{"formula": "In2PAs", "sg": "R3m", "case": "(11-20) surface, 10.7 Å film", "xc": "hybrid DFT (HSE06)", "E_vac − E_CBM [eV]": 3.98}